Simulation summary

We ran r2SCAN+rVV10 on C34H28Cl4Cu2N2O8 (P-1, no. 2) and found that its net magnetic moment μ is 0.00 μB per atom.